Computed values

| formula | method | remark | result |
|---|---|---|---|
| the reaction CH3C(C)CC(CH)CH2* → CH2C(C)CC(CH)CH2* + H* on Ru(10-15) | harmonic transition-state theory on RPBE//rev-vdW-DF2 | - | 200 °C forward rate constant, log10(k/s⁻¹) 6.4; 300 °C forward rate constant, log10(k/s⁻¹) 7.5; 400 °C forward rate constant, log10(k/s⁻¹) 8.2; log10(k_rev/s⁻¹) at 300 °C, per site at unit coverages 6.4 |
| Zn(C₂H₅)F* dissociation into ZnF* and C₂H₅* on Mo(110) | harmonic transition-state theory on optB88-vdW//rev-vdW-DF2 | the same calculation in rev-vdW-DF2 missed its lab check on barriers | 200 °C forward rate constant, log10(k/s⁻¹) 12.2; 300 °C forward rate constant, log10(k/s⁻¹) 12.3; 400 °C forward rate constant, log10(k/s⁻¹) 12.4; log10(k_rev/s⁻¹) at 300 °C, per site at unit coverages 5.0; log10 of the reactive sticking coefficient at 300 °C 0.0 |